First-principles data

Within MS-PBEl, Ag₄Cd₂Si₂Se₇S (Pm) (remark: doubtful: it includes the strain energy of another functional's geometry) is found to have a ΔE_mix vs. Pmn21 Ag₂CdSiS₄ and Pmn21 Ag₂CdSiSe₄ of -0.600 meV per atom.
Within AM05, Ag₂CdSiSe₂S₂ (Pc) (remark: doubtful: it includes the strain energy of another functional's geometry) is found to have a ΔE_mix vs. Pmn21 Ag₂CdSiS₄ and Pmn21 Ag₂CdSiSe₄ of 1.497 meV per atom.